Calculated properties

Ge1 O6 Sn1 Ta2 (C2)
functional: mBEEF
remark: doubtful: the cell and its end members may not have kept one structure
mixing energy relative to SnTaO3 and GeTaO3 in the C2 structure: -8.888 meV/atom